First-principles data

orthorhombic Nb8Sn (space group Fmmm, orthorhombic) was studied in r2SCAN+D3(BJ), where its N(E) within ~0.2 eV of EF equals 0.975 states/eV per atom.